Simulation summary

TiV3O8 (space group P1) by r2SCAN+U => EFG tensor eigenvalue Vzz for Ti 2.48 ×10²¹ V/m², ηQ(Ti) 0.72, modulus of the titanium nuclear quadrupole coupling e²Qq/h 14.8 MHz, highest Ti NQR frequency 3.00 MHz
CsBrCl (space group I4/mmm) by r2SCAN+rVV10 => EFG tensor eigenvalue Vzz for Cs 2.92 ×10²¹ V/m², ηQ(Cs) 0.00, modulus of the cesium nuclear quadrupole coupling e²Qq/h 0.242 MHz, highest Cs NQR frequency 0.052 MHz, EFG tensor eigenvalue Vzz for Br 87.1 ×10²¹ V/m², ηQ(Br) 0.00
CsSeF6 (space group R-3m) by r²SCAN => EFG tensor eigenvalue Vzz for F 20.5 ×10²¹ V/m², ηQ(F) 0.05
VSbSe3 (space group Pnma) by r2SCAN+rVV10 => EFG tensor eigenvalue Vzz for V 1.97 ×10²¹ V/m², ηQ(V) 0.54, modulus of the vanadium nuclear quadrupole coupling e²Qq/h 2.48 MHz, highest V NQR frequency 0.514 MHz, EFG tensor eigenvalue Vzz for Sb -22.2 ×10²¹ V/m², ηQ(Sb) 0.25
Zr2CrPt9 (space group P4/mmm) by r²SCAN => EFG tensor eigenvalue Vzz for Zr -0.44 ×10²¹ V/m², ηQ(Zr) 0.00, modulus of the zirconium nuclear quadrupole coupling e²Qq/h 1.87 MHz, highest Zr NQR frequency 0.561 MHz
Ti5CoPd4 (space group Pmm2) by r²SCAN => EFG tensor eigenvalue Vzz for Co -1.28 ×10²¹ V/m², ηQ(Co) 0.48, modulus of the cobalt nuclear quadrupole coupling e²Qq/h 12.9 MHz, highest Co NQR frequency 2.71 MHz
TaFeRhPt (space group Pmmm) by r²SCAN => EFG tensor eigenvalue Vzz for Rh -3.89 ×10²¹ V/m², ηQ(Rh) 0.28
As2Te2S (space group P-1) by r2SCAN+rVV10 => EFG tensor eigenvalue Vzz for S -18.6 ×10²¹ V/m², ηQ(S) 0.58, modulus of the sulfur nuclear quadrupole coupling e²Qq/h 31.2 MHz, highest S NQR frequency 16.5 MHz
Y6Ag3Al (space group P2_1/m) by r²SCAN => EFG tensor eigenvalue Vzz for Al 0.97 ×10²¹ V/m², ηQ(Al) 0.11, modulus of the aluminum nuclear quadrupole coupling e²Qq/h 3.44 MHz, highest Al NQR frequency 1.03 MHz
BiPtSe (space group P3m1) by r²SCAN => EFG tensor eigenvalue Vzz for Bi 16.8 ×10²¹ V/m², ηQ(Bi) 0.00, modulus of the bismuth nuclear quadrupole coupling e²Qq/h 172 MHz, highest Bi NQR frequency 28.6 MHz, EFG tensor eigenvalue Vzz for Se 1.80 ×10²¹ V/m², ηQ(Se) 0.00
BaCaLa2Ni (space group P4/mmm) by r²SCAN => EFG tensor eigenvalue Vzz for Ni -10.6 ×10²¹ V/m², ηQ(Ni) 0.00, modulus of the nickel nuclear quadrupole coupling e²Qq/h 41.4 MHz, highest Ni NQR frequency 20.7 MHz
Mg2ScTaN4 (space group P2/m) by r²SCAN => EFG tensor eigenvalue Vzz for Sc 1.12 ×10²¹ V/m², ηQ(Sc) 0.18, modulus of the scandium nuclear quadrupole coupling e²Qq/h 5.95 MHz, highest Sc NQR frequency 1.27 MHz, EFG tensor eigenvalue Vzz for Ta -18.8 ×10²¹ V/m², ηQ(Ta) 0.17
AuSb2Xe2F12 (space group P-1) by r2SCAN+rVV10 => EFG tensor eigenvalue Vzz for Sb 10.1 ×10²¹ V/m², ηQ(Sb) 0.10, modulus of the antimony nuclear quadrupole coupling e²Qq/h 133 MHz, highest Sb NQR frequency 39.9 MHz, EFG tensor eigenvalue Vzz for Xe 76.0 ×10²¹ V/m², ηQ(Xe) 0.08
Mg(ClO2)2·6H2O (space group P4_2/nmc) by r2SCAN+rVV10 => EFG tensor eigenvalue Vzz for Mg -0.099 ×10²¹ V/m², ηQ(Mg) 0.00, modulus of the magnesium nuclear quadrupole coupling e²Qq/h 0.476 MHz, highest Mg NQR frequency 0.143 MHz, EFG tensor eigenvalue Vzz for Cl -54.3 ×10²¹ V/m², ηQ(Cl) 0.46
CsMgSbS3 (space group P21/m) by r2SCAN+rVV10 => EFG tensor eigenvalue Vzz for Cs -7.94 ×10²¹ V/m², ηQ(Cs) 0.39, modulus of the cesium nuclear quadrupole coupling e²Qq/h 0.659 MHz, highest Cs NQR frequency 0.139 MHz, EFG tensor eigenvalue Vzz for Sb -21.8 ×10²¹ V/m², ηQ(Sb) 0.05
TiMnRhGa (space group I-4m2) by r²SCAN => EFG tensor eigenvalue Vzz for Ti -0.67 ×10²¹ V/m², ηQ(Ti) 0.51, modulus of the titanium nuclear quadrupole coupling e²Qq/h 4.00 MHz, highest Ti NQR frequency 0.833 MHz, EFG tensor eigenvalue Vzz for Mn -0.31 ×10²¹ V/m², ηQ(Mn) 0.00
NiPd2Se6 (space group C2/m) by r2SCAN+rVV10 => EFG tensor eigenvalue Vzz for Ni -1.02 ×10²¹ V/m², ηQ(Ni) 0.50, modulus of the nickel nuclear quadrupole coupling e²Qq/h 3.99 MHz, highest Ni NQR frequency 2.08 MHz
ScNiPt2 (space group P4/mmm) by r²SCAN => EFG tensor eigenvalue Vzz for Sc -1.19 ×10²¹ V/m², ηQ(Sc) 0.00, modulus of the scandium nuclear quadrupole coupling e²Qq/h 6.35 MHz, highest Sc NQR frequency 1.36 MHz, EFG tensor eigenvalue Vzz for Ni 1.89 ×10²¹ V/m², ηQ(Ni) 0.00
AgSbF6 (space group P-31c) by r²SCAN => EFG tensor eigenvalue Vzz for F 15.9 ×10²¹ V/m², ηQ(F) 0.09
ScZr3C2Te2 (space group P3m1) by r²SCAN => EFG tensor eigenvalue Vzz for Sc 1.04 ×10²¹ V/m², ηQ(Sc) 0.00, modulus of the scandium nuclear quadrupole coupling e²Qq/h 5.51 MHz, highest Sc NQR frequency 1.18 MHz
Bi3InSe6 (space group R3m) by r2SCAN+rVV10 => EFG tensor eigenvalue Vzz for In 7.98 ×10²¹ V/m², ηQ(In) 0.00, modulus of the indium nuclear quadrupole coupling e²Qq/h 149 MHz, highest In NQR frequency 24.8 MHz
SrLaAgTe2Se (space group Cmcm) by r2SCAN+rVV10 => EFG tensor eigenvalue Vzz for Ag -1.78 ×10²¹ V/m², ηQ(Ag) 0.81, EFG tensor eigenvalue Vzz for Sr -2.16 ×10²¹ V/m², ηQ(Sr) 0.26, modulus of the strontium nuclear quadrupole coupling e²Qq/h 15.9 MHz, highest Sr NQR frequency 2.64 MHz
C11H13N3O9Zn (space group P-1) by r2SCAN+rVV10 => EFG tensor eigenvalue Vzz for Zn -4.67 ×10²¹ V/m², ηQ(Zn) 0.85, modulus of the zinc nuclear quadrupole coupling e²Qq/h 13.8 MHz, highest Zn NQR frequency 3.74 MHz
Gd3InN (space group Pm-3m) by r²SCAN => EFG tensor eigenvalue Vzz for Gd -30.1 ×10²¹ V/m², ηQ(Gd) 0.00, modulus of the gadolinium nuclear quadrupole coupling e²Qq/h 923 MHz, highest Gd NQR frequency 462 MHz, EFG tensor eigenvalue Vzz for In 0.00 ×10²¹ V/m², EFG tensor eigenvalue Vzz for N 0.00 ×10²¹ V/m²
YAgHfS4 (space group Imma) by r²SCAN => EFG tensor eigenvalue Vzz for Ag 0.90 ×10²¹ V/m², ηQ(Ag) 0.18, EFG tensor eigenvalue Vzz for Y 3.49 ×10²¹ V/m², ηQ(Y) 0.90, EFG tensor eigenvalue Vzz for Hf -9.08 ×10²¹ V/m², ηQ(Hf) 0.23
CrRhTiO6 (space group P42nm) by r2SCAN+U => EFG tensor eigenvalue Vzz for Ti 2.08 ×10²¹ V/m², ηQ(Ti) 0.35, modulus of the titanium nuclear quadrupole coupling e²Qq/h 12.4 MHz, highest Ti NQR frequency 2.63 MHz
YSc2SnN (space group P4/mmm) by r²SCAN => EFG tensor eigenvalue Vzz for Sn 6.07 ×10²¹ V/m², ηQ(Sn) 0.00, EFG tensor eigenvalue Vzz for N -0.48 ×10²¹ V/m², ηQ(N) 0.00, modulus of the nitrogen nuclear quadrupole coupling e²Qq/h 0.236 MHz, highest N NQR frequency 0.177 MHz
monoclinic Li2ZrO3 by r²SCAN => EFG tensor eigenvalue Vzz for Zr -2.43 ×10²¹ V/m², ηQ(Zr) 0.03, modulus of the zirconium nuclear quadrupole coupling e²Qq/h 10.3 MHz, highest Zr NQR frequency 3.10 MHz
K2Ca2(SO4)3 (space group P2_13) by r²SCAN => EFG tensor eigenvalue Vzz for S 0.30 ×10²¹ V/m², ηQ(S) 0.45, modulus of the sulfur nuclear quadrupole coupling e²Qq/h 0.495 MHz, highest S NQR frequency 0.256 MHz
SrAg5Zn7 (space group Imm2) by r²SCAN => EFG tensor eigenvalue Vzz for Sr 2.78 ×10²¹ V/m², ηQ(Sr) 0.26, modulus of the strontium nuclear quadrupole coupling e²Qq/h 20.5 MHz, highest Sr NQR frequency 3.40 MHz
SrCuZn (space group P-6m2) by r²SCAN => EFG tensor eigenvalue Vzz for Sr -3.48 ×10²¹ V/m², ηQ(Sr) 0.00, modulus of the strontium nuclear quadrupole coupling e²Qq/h 25.7 MHz, highest Sr NQR frequency 4.28 MHz, EFG tensor eigenvalue Vzz for Cu 3.74 ×10²¹ V/m², ηQ(Cu) 0.00
Mg6CoO8 (space group Fm-3m) by r2SCAN+U => EFG tensor eigenvalue Vzz for Mg 0.74 ×10²¹ V/m², ηQ(Mg) 0.39, modulus of the magnesium nuclear quadrupole coupling e²Qq/h 3.54 MHz, highest Mg NQR frequency 1.03 MHz, EFG tensor eigenvalue Vzz for Co 15.6 ×10²¹ V/m², ηQ(Co) 0.00